Computed values

amorphous SiO2 with 4.1 OH per nm², (cyclopentadienyl)tris(dimethylamido)hafnium adsorbed on a full inhibitor layer of butyltrihydroxysilane (bound by Si(nBu)(OH)3 + H* → SiC4H11O2* + H2O; 2.8 per nm²), 1.45 nm² cell by optB88-vdW//r2SCAN+rVV10 (remark: not checked against measurements; one patch of a glass that a learned potential made; the slab has a lower form) => molecular ΔE_ads (negative for binding) -1.33 eV
bare Ru(0001), NH3 adsorbed on a full inhibitor layer of acetic acid (bound by AcOH → C2H3O2* + ½ H2; 7.6 per nm²), 1.57 nm² cell by RPBE//r2SCAN+rVV10 (remark: r2SCAN+rVV10 missed its lab check on layers' densities and losses; includes a rearrangement of the surface) => molecular ΔE_ads (negative for binding) 1.02 eV
bare W(110), FC6H4NH2 adsorbed, 1.13 nm² cell by r2SCAN+rVV10 => molecular ΔE_ads (negative for binding) -3.54 eV
a-Si3N4 with 4.3 NH2/nm² and 4.3 NH/nm², bis(2,4-dimethylpentadienyl)ruthenium adsorbed on a full inhibitor layer of acetic acid (bound by AcOH + NH2* → C2H3O2* + NH3; 4.3 per nm²), less one molecule per cell,, 1.16 nm² surface unit cell by r2SCAN+rVV10 (remark: not checked against measurements; one patch of a glass that a learned potential made; the slab has a lower form) => molecular ΔE_ads (negative for binding) -0.89 eV
a-Al2O3 with an OH site density of 7.2 sites/nm², MoO2Cl2 adsorbed on a full inhibitor layer of pyridine (bound by pyridine → pyridine*; 0.9 per nm²), 1.11 nm² surface unit cell by HSE06-D3(BJ)//r2SCAN+rVV10 (remark: not checked against measurements; one patch of a glass that a learned potential made; the slab has a lower form) => molecular ΔE_ads (negative for binding) -1.91 eV
pristine TiN(100), bis(ethylcyclopentadienyl)ruthenium adsorbed on a full inhibitor layer of benzotriazole (bound by benzotriazole → C6H4N3* + ½ H2; 5.0 per nm²), less one molecule per cell,, 1.78 nm² surface unit cell by r2SCAN+rVV10 (remark: not checked against measurements) => molecular ΔE_ads (negative for binding) -0.68 eV
a-HfO2 with an OH site density of 6.7 sites/nm², (ethylcyclopentadienyl)(pyrrolyl)ruthenium adsorbed, 1.19 nm² surface unit cell by r2SCAN+rVV10 (remark: not checked against measurements; one patch of a glass that a learned potential made) => molecular ΔE_ads (negative for binding) -1.89 eV
bare (111) face of copper, CF3C2H4SH adsorbed, 0.88 nm² surface unit cell by optB88-vdW//r2SCAN+rVV10 (remark: not checked against measurements) => molecular ΔE_ads (negative for binding) -0.83 eV
bare (110) face of molybdenum, isopropoxodimethylaluminium adsorbed, 1.12 nm² surface unit cell by r2SCAN+rVV10 => molecular ΔE_ads (negative for binding) -2.87 eV
a-Ta2O5 with an OH site density of 4.7 sites/nm², H2O adsorbed on a full inhibitor layer of butanethiol (bound by BuSH + OH* → C4H9S* + H2O; 3.1 per nm²), 1.27 nm² surface unit cell by rev-vdW-DF2//r2SCAN+rVV10 (remark: r2SCAN+rVV10 missed its lab check on layers' densities and losses; one patch of a glass that a learned potential made; the slab has a lower form) => molecular ΔE_ads (negative for binding) -0.76 eV